W3ReS5Se3 (P3m1) by PBE+D3(BJ) → magnetization M 0.0 Bohr magnetons per atom
Mn2SSe (R-3m), ε_biax = +1.5% in the (0001) plane by DFT-PBEsol → magnetization M 0.0 Bohr magnetons per atom
Ba2NI (R-3m) by SevenNet-0 (machine-learned potential) → enthalpy of formation -1.2 eV/atom
SrCaHf2O6 (I-42m) by SevenNet-l3i5 (machine-learned potential) → volume per atom 14 Å³ per atom
RbB3C5 (Amm2) by DFT-PBEsol → volume per atom 15 Å³ per atom
NaLiTaNbO6 (R3) by MACE-MPA-0 (machine-learned potential) → volume per atom 13 Å³ per atom
ZrWS4 (P-6m2) by GFN1-xTB (tight binding) (remark: doubtful: it relaxed to a cell whose proportions differ from the given one's by over 8%; without LO-TO splitting) → ω_max(Γ) 391 1/cm
TiN (titanium(III) nitride), -1.5% uniaxial strain parallel to [001] by DFT-PBEsol → frequency of the lowest Γ-point optical mode (negative values denote imaginary frequencies) 526.1 1/cm
ZrO2 (zirconium(IV) oxide) (Fm-3m), same cell size and shape as CeO2 by revPBE (remark: without LO-TO splitting) → ω_max(Γ) 391 1/cm; vs measured: unstrained ZrO2 (monoclinic, P21/c): highest zone-centre phonon = 757 cm⁻¹ (highest Raman-active mode, Raman spectroscopy)
Nb2CoNiSi2 (R-3m) by DFT-PBEsol → theoretical density 6.608 g/cm3, average nearest-neighbor distance 2.386 Å, unit cell dimension a 3.769 Å, lattice parameter c 22.03 Å, ⟨d⟩ from the Nb site to its 10 NNs 2.737 Å
MoReS4 (P-6m2) by PBE+D3(BJ) → volume per atom 17 Å³ per atom
HfV3O8 (Immm), P = 3 GPa by optB88-vdW → magnetization M 0.2 Bohr magnetons per atom
Ag3SbO3 (I-43m) by SevenNet-l3i5 (machine-learned potential) → frequency of the lowest Γ-point optical mode (negative values denote imaginary frequencies) -151.5 1/cm
NiCo2CuAl2 (P-4m2) by PET-OMat-S (machine-learned potential) → enthalpy of formation 0.1 eV/atom
Li2HfMoO6 (C2), ε_biax = -1.6% in the (010) plane by DFT-PBE → longest Hf–neighbour distance in the first coordination sphere 2.123 Å, lattice strain Δd/d_0 of the (010) planes 0.608 %
TaRuO4 (P21/c) by MACE-MPA-0 (machine-learned potential) (remark: without LO-TO splitting) → ω_max(Γ) 693 1/cm